First-principles data

crystal & space group & method & remark & SrTiO$_{3}$–SrZrO$_{3}$ mixing energy (Pm-3m endmembers as reference) [meV atom⁻¹] \\
\hline
Sr$_{2}$ZrTiO$_{6}$ & Fm-3m & HSE06 & doubtful: it includes the strain energy of another functional's geometry & 0.098 \\